DFT results

crystal & case & functional & remark & result \\
\hline
tetragonal (P42/nmc) ZrO$_2$ doped with 37.5 at.% Ti (cation basis) & 0 GPa, Zr$_{20}$Ti$_{12}$O$_{64}$ quasirandom supercell, single configuration & PBEsol & not checked against measurements; the tetragonal cell is distorted, and is tetragonal only on average & smallest pseudocubic lattice constant 4.953 Å; pseudocubic lattice parameter b$_{pc}$, with a$_{pc}$ ≤ b$_{pc}$ ≤ c$_{pc}$ 4.999 Å; longest pseudocubic axis 5.242 Å \\
α-cristobalite SiO2(101) with 4.9 Si-H per nm² & etch step (*O)3SiH + HF(g) + NH3(g) → (*O)2SiHF + *OH + NH3(g) (HF breaking the Si-O back bond, with NH3 as the proton's relay), supercell cross-section 1.63 nm² & rev-vdW-DF2//r²SCAN+rVV10 & not checked against measurements; a better way to the gas may need less & E$_{des}$ of the gaseous product 0.60 eV \\